{"compound": "CaCdOTe", "space_group": "P6_3mc", "method": "SG4", "lowest zone-center optical phonon frequency (negative if imaginary) [1/cm]": 39.18}
{"compound": "TiNbGe2Si2", "space_group": "F222", "method": "DFT-PBEsol", "polycrystalline longitudinal elastic wave velocity vl [km/s]": 6.981, "shear sound speed (polycrystalline) [km/s]": 4.272, "elastic Debye temperature θD [K]": 571.0}
{"compound": "ordered Cs2CaMg0.5Zn0.5As2", "space_group": "I-42m", "method": "DFT-HSE06", "formation energy [eV/atom]": -0.78}
{"compound": "SnGe3", "space_group": "R3m", "method": "HISS", "V/N [Å^3/atom]": 25.3}
{"compound": "BaLaZnNbO6", "space_group": "P1", "method": "DFT-PBEsol", "elastic Debye temperature θD [K]": 412.4}
{"compound": "Nb2MoPt", "space_group": "Fm-3m", "method": "SevenNet-l3i5 (machine-learned potential)", "V/N [Å^3/atom]": 16.8}
{"compound": "VCuPd2", "space_group": "I-4m2", "method": "DFT-r2SCAN", "lattice parameter a [Å]": 3.708, "c-axis length [Å]": 8.003, "mass density [g/cm³]": 9.880, "mean nearest-neighbour distance [Å]": 2.622}
{"compound": "YInGaAlN4", "space_group": "Pm", "method": "optPBE-vdW", "V/N [Å^3/atom]": 13.9}